DFT results

DFT-LDA gives wurtzite-structure ZnO with 50% of its cation sites occupied by Mg ((0001) film, in-plane biaxial strain +2%, a single quasi-random Zn24Mg24O48 configuration) (remark: the same calculation in r2SCAN+rVV10 missed its lab check) a basal-plane high-frequency permittivity ε_∞,11, 3 ∥ c of 3.71 and an extraordinary component of the high-frequency dielectric tensor, E ∥ c of 3.79.

r2SCAN+rVV10 gives wz-AlN with Zr and compensating vacancies on 6.25% and 2.08% of the cation lattice sites, respectively ((0001) film, in-plane biaxial strain +3%, a single quasi-random Al44Zr3N48 configuration) (remark: this method missed its lab check) a basal-plane high-frequency permittivity ε_∞,11, 3 ∥ c of 4.53 and an extraordinary component of the high-frequency dielectric tensor, E ∥ c of 4.72.